Computed values

When Ca2Rh3Ni in R-3m (+2% uniaxial strain along [1-100]) is calculated with DFT-PBEsol (remark: without LO-TO splitting), the top zone-centre optical mode is 264 cm-1.

We ran PET-OMAD-S (machine-learned potential) on InAg2Ta in F-43m, no. 216 (remark: without LO-TO splitting) and found that its top zone-centre optical mode is 157 cm-1.

When Sc4Au3In in R-3m (at 3 GPa) is calculated with PET-OMat-S (machine-learned potential) (remark: without LO-TO splitting), the top zone-centre optical mode is 219 cm-1.

When SnAlNi in F-43m, no. 216 is calculated with DFT-r2SCAN (remark: without LO-TO splitting), the top zone-centre optical mode is 247 cm-1.

When Mg3ZnTe4 in P-43m is calculated with DFT-PBEsol (remark: without LO-TO splitting), the top zone-centre optical mode is 272 cm-1.

We ran DFT-r2SCAN on ordered Cd0.5Hg0.5S in I-42d, no. 122 (remark: without LO-TO splitting) and found that its top zone-centre optical mode is 282 cm-1.

When SnBi12O20 in I23, no. 197 is calculated with DFT-PBEsol (remark: without LO-TO splitting), the top zone-centre optical mode is 619 cm-1.

We ran GFN1-xTB (tight binding) on ordered PbSe0.5Te0.5 in R-3m, no. 166 (+3% biaxial strain in the (0001) plane) (remark: without LO-TO splitting) and found that its top zone-centre optical mode is 178 cm-1.

When Co5Ru in P-62m, no. 189 is calculated with DFT-PBEsol (remark: without LO-TO splitting), the top zone-centre optical mode is 297 cm-1.

When Bi2Mg2O7 in C2/m, no. 12 is calculated with DFT-HSE06 (remark: without LO-TO splitting), the top zone-centre optical mode is 845 cm-1.

We ran r2SCAN+D3(BJ) on VNICl3 in P-1, no. 2 (remark: without LO-TO splitting) and found that its top zone-centre optical mode is 1069 cm-1.

When HfTiPd2W2 in Imm2 is calculated with DFT-PBEsol (remark: without LO-TO splitting), the top zone-centre optical mode is 298 cm-1.

When ordered AlAs0.8Sb0.2 in I-4, no. 82 is calculated with PET-MAD-S 1.6 (machine-learned potential) (remark: without LO-TO splitting), the top zone-centre optical mode is 345 cm-1.

When CaMgIn in P4/nmm (at 4 GPa) is calculated with DFT-r2SCAN (remark: without LO-TO splitting), the top zone-centre optical mode is 269 cm-1.

When InSc2N3 in P-3m1, no. 164 is calculated with DFT-PBEsol (remark: without LO-TO splitting), the top zone-centre optical mode is 615 cm-1.

When IrV2Ti in P42/mmc, no. 131 is calculated with PET-OMat-S (machine-learned potential) (remark: without LO-TO splitting), the top zone-centre optical mode is 369 cm-1.

When chalcopyrite CdSiP2 (+2% biaxial strain in the (100) plane) is calculated with DFT-PBEsol (remark: without LO-TO splitting), the top zone-centre optical mode is 463 cm-1.

When N2O in Pnma, no. 62 (at 4 GPa) is calculated with HSE06+D3 (remark: without LO-TO splitting), the top zone-centre optical mode is 2525 cm-1.

We ran DFT-PBEsol on AlRu4Nb3 in I4/mmm, no. 139 (remark: without LO-TO splitting) and found that its top zone-centre optical mode is 327 cm-1.

When Cu3Ta in Pm-3m, no. 221 (on the lattice of VCu3) is calculated with DFT-HSE06 (remark: without LO-TO splitting), the top zone-centre optical mode is 168 cm-1.

When TiB3N4 in Pm, no. 6 is calculated with DFT-PBEsol (remark: without LO-TO splitting), the top zone-centre optical mode is 1237 cm-1.

We ran DFT-PBEsol on PbHf4SiAs6 in I-42m, no. 121 (remark: without LO-TO splitting) and found that its top zone-centre optical mode is 269 cm-1.

We ran MACE-MPA-0 (machine-learned potential) on CoRuBaAs2 in I-4m2, no. 119 (remark: without LO-TO splitting) and found that its top zone-centre optical mode is 270 cm-1.

When ordered In0.4Ga0.2Al0.4Sb in R3m, no. 160 (at 2 GPa) is calculated with GAM (remark: doubtful: the result may have an error that comes from the set-up or the analysis; without LO-TO splitting), the top zone-centre optical mode is 315 cm-1.

When HfFe4Si3 in P4/mmm, no. 123 (-3% biaxial strain in the (001) plane, other dimensions held) is calculated with DFT-PBEsol (remark: without LO-TO splitting), the top zone-centre optical mode is 468 cm-1.

We ran DFT-PBEsol on MoVN2 in Amm2, no. 38 (remark: without LO-TO splitting) and found that its top zone-centre optical mode is 683 cm-1.

We ran DFT-PBEsol on PtPdCu8 in P4/m, no. 83 (remark: without LO-TO splitting) and found that its top zone-centre optical mode is 244 cm-1.

When Mg3BaTe4 in P63/mmc, no. 194 is calculated with SevenNet-0 (machine-learned potential) (remark: without LO-TO splitting), the top zone-centre optical mode is 232 cm-1.

When CdPbSe2 in P-4m2, no. 115 is calculated with rVV10+SOC (remark: without LO-TO splitting), the top zone-centre optical mode is 167 cm-1.

We ran PET-OMAD-S (machine-learned potential) on InZnAuY in F-43m, no. 216 (remark: without LO-TO splitting) and found that its top zone-centre optical mode is 162 cm-1.

When CrTa2Ti in P4/mmm, no. 123 is calculated with MACE-MPA-0 (machine-learned potential) (remark: without LO-TO splitting), the top zone-centre optical mode is 217 cm-1.

We ran DFT-r2SCAN on Mo3Nb in Immm, no. 71 (remark: without LO-TO splitting) and found that its top zone-centre optical mode is 268 cm-1.